{"compound": "Al1 Cu1 Te2", "space_group": "No. 156", "method": "PBE", "computed ε(lowest unoccupied) − ε(highest occupied) [eV]": 0.000}
{"compound": "Cd1 S2 Te2 Zn3", "space_group": "No. 35", "system": "arsenic on the tellurium site (As_{Te}), 25% As substitution", "method": "PBE", "computed ε(lowest unoccupied) − ε(highest occupied) [eV]": 0.000}
{"compound": "ordered Sc0.5In0.5N", "space_group": "No. 166", "system": "neutral scandium-site vacancy (V_{Sc}), 32-atom host supercell", "method": "BLYP", "computed ε(lowest unoccupied) − ε(highest occupied) [eV]": 0.000}
{"compound": "Mo1 S4 Sn1", "space_group": "No. 187", "system": "antimony on the tin site (Sb_{Sn}), sublattice concentration 1/4", "method": "PBE", "computed ε(lowest unoccupied) − ε(highest occupied) [eV]": 0.000}
{"compound": "Cd4SSe2Te", "space_group": "Pm", "system": "under +2.25% of biaxial strain in the (010) plane ({11-20} on the underlying hexagonal axes)", "method": "PBEsol", "computed ε(lowest unoccupied) − ε(highest occupied) [eV]": 0.115}
{"compound": "Cl8 I3 Sb1", "space_group": "No. 2", "system": "selenium on the chlorine site (Se_{Cl}) (site 2 of 4), sublattice concentration 1/24", "method": "PBE+D3(BJ)", "computed ε(lowest unoccupied) − ε(highest occupied) [eV]": 0.391}
{"compound": "B1 Ga1 Sb2", "space_group": "No. 115", "method": "HSE03", "remark": "doubtful: the step to a band edge, which was taken from another method's bands, may not hold here", "computed ε(lowest unoccupied) − ε(highest occupied) [eV]": 0.000}
{"compound": "Br1 K1 O3", "space_group": "No. 160", "system": "neutral bromine interstitial (Br_{i}), 45-atom host supercell", "method": "r2SCAN0", "computed ε(lowest unoccupied) − ε(highest occupied) [eV]": 3.439, "net spin magnetization integrated over the cell [μ_B]": 1, "largest single-site spin moment (m_max) [μ_B]": 0.482}
{"compound": "ordered Mo0.5W0.5O3", "space_group": "No. 123", "system": "niobium on the tungsten site (Nb_{W}), sublattice concentration 1/4", "method": "PBE+SOC", "computed ε(lowest unoccupied) − ε(highest occupied) [eV]": 0.000}
{"compound": "Pb1 S2 Sn1", "space_group": "No. 166", "method": "r2SCAN", "computed ε(lowest unoccupied) − ε(highest occupied) [eV]": 0.138}
{"compound": "As1 Ga1 In2 P2", "space_group": "No. 156", "system": "silicon on the arsenic site (Si_{As}) (next to 3 Ga and 1 In), 25% Si substitution", "method": "PBEsol", "computed ε(lowest unoccupied) − ε(highest occupied) [eV]": 0.000}
{"compound": "Cd1 Hg1 Se1 Te1", "space_group": "No. 160", "system": "indium on the mercury site (In_{Hg}), sublattice concentration 1/7", "method": "PBE", "computed ε(lowest unoccupied) − ε(highest occupied) [eV]": 0.000}
{"compound": "stannite-type Cu2HgGeS4", "system": "cadmium on the copper site (Cd_{Cu}), 25% Cd substitution", "method": "PBEsol", "computed ε(lowest unoccupied) − ε(highest occupied) [eV]": 0.000}
{"compound": "ordered Ge0.875Si0.125", "space_group": "No. 156", "method": "PBE", "computed ε(lowest unoccupied) − ε(highest occupied) [eV]": 0.092}
{"compound": "Co1 Sb3", "space_group": "No. 204", "method": "vdW-DF-cx", "computed ε(lowest unoccupied) − ε(highest occupied) [eV]": 0.168}
{"compound": "O8 Si3 Ti1", "space_group": "No. 65", "system": "neutral oxygen-site vacancy (V_{O}) (site 2 of 3), 24-atom host supercell", "method": "PBE+U", "computed ε(lowest unoccupied) − ε(highest occupied) [eV]": 1.420}
{"compound": "Fe1 Na4 O4", "space_group": "No. 2", "system": "magnesium on the sodium site (Mg_{Na}) (site 3 of 4), 12.5% Mg substitution", "method": "PBE0", "computed ε(lowest unoccupied) − ε(highest occupied) [eV]": 2.364, "net spin magnetization integrated over the cell [μ_B]": 9, "largest single-site spin moment (m_max) [μ_B]": 3.616}
{"compound": "shandite Co3Sn2S2", "system": "neutral cobalt-site vacancy (V_{Co}), 28-atom host supercell", "method": "WC", "computed ε(lowest unoccupied) − ε(highest occupied) [eV]": 0.000}
{"compound": "Pt1 S2 Se2 Sn1", "space_group": "No. 156", "system": "neutral sulfur-site vacancy (V_{S}) (next to 3 Pt), 24-atom host supercell", "method": "r2SCAN+D3(BJ)", "computed ε(lowest unoccupied) − ε(highest occupied) [eV]": 0.140, "computed largest energy gap near the Fermi level [eV]": 0.260}
{"compound": "Cd1 Pb1 Te2", "space_group": "No. 166", "system": "neutral lead interstitial (Pb_{i}), 28-atom host supercell", "method": "PBEsol", "computed ε(lowest unoccupied) − ε(highest occupied) [eV]": 0.000}
{"compound": "ordered InSe0.5S0.5", "space_group": "No. 187", "system": "neutral indium-site vacancy (V_{In}) (next to 1 In and 3 S), 32-atom host supercell", "method": "LDA", "computed ε(lowest unoccupied) − ε(highest occupied) [eV]": 0.000}
{"compound": "Ge1 Si9 Sn2", "space_group": "No. 157", "system": "neutral interstitial copper atom (Cu_{i}), 36-atom host supercell", "method": "r2SCAN+rVV10", "computed ε(lowest unoccupied) − ε(highest occupied) [eV]": 0.000}
{"compound": "B5NP4", "space_group": "Cm", "system": "neutral P vacancy (site 1 of 4), 30-atom cell", "method": "PBEsol", "computed ε(lowest unoccupied) − ε(highest occupied) [eV]": 0.000}
{"compound": "In2CS", "space_group": "R3m", "method": "r2SCAN", "computed ε(lowest unoccupied) − ε(highest occupied) [eV]": 0.000}
{"compound": "Mo1 S1 Se1", "space_group": "No. 187", "system": "bismuth on the molybdenum site (Bi_{Mo}) (next to 6 Se), sublattice concentration 1/8", "method": "PBEsol", "computed ε(lowest unoccupied) − ε(highest occupied) [eV]": 0.000}
{"compound": "Al5 B2 P7", "space_group": "No. 8", "system": "neutral aluminum-site vacancy (V_{Al}) (site 1 of 3), 28-atom host supercell", "method": "r2SCAN", "computed ε(lowest unoccupied) − ε(highest occupied) [eV]": 0.000}
{"compound": "Al3 As2 P1", "space_group": "No. 156", "system": "neutral antisite phosphorus on the aluminum sublattice (P_{Al}) (next to 3 As and 1 P), in-plane biaxial strain of +1.2%, (0001) orientation (pseudocubic {111}), 24-atom simulation cell", "method": "PBE+D3", "computed ε(lowest unoccupied) − ε(highest occupied) [eV]": 0.000}
{"compound": "SrCu2O2", "space_group": "I41/amd", "system": "Co substituting for Cu, 12.5% Co", "method": "PBE", "computed ε(lowest unoccupied) − ε(highest occupied) [eV]": 0.587}
{"compound": "2H-WSSe", "system": "neutral tungsten interstitial (W_{i}), 24-atom host supercell", "method": "GFN1-xTB (tight binding)", "remark": "doubtful: the cells may differ in a second way, such as a distortion that only some of them made, so their differences needn't come from the stated change", "computed ε(lowest unoccupied) − ε(highest occupied) [eV]": 0.000}
{"compound": "ordered In0.75Al0.25N", "space_group": "No. 156", "system": "carbon on the nitrogen site (C_{N}) (site 4 of 4), sublattice concentration 1/16", "method": "PBE+rVV10L", "computed ε(lowest unoccupied) − ε(highest occupied) [eV]": 0.000}
{"compound": "Mo1 S2 Te2 W1", "space_group": "No. 187", "system": "neutral sulfur-site vacancy (V_{S}), 24-atom host supercell", "method": "PBE", "computed ε(lowest unoccupied) − ε(highest occupied) [eV]": 0.000}
{"compound": "O8 Si1 Ti3", "space_group": "No. 115", "system": "arsenic on the oxygen site (As_{O}) (next to 2 Ti), sublattice concentration 1/16", "method": "PBEsol0", "computed ε(lowest unoccupied) − ε(highest occupied) [eV]": 2.072, "net spin magnetization integrated over the cell [μ_B]": 1, "largest single-site spin moment (m_max) [μ_B]": 0.382}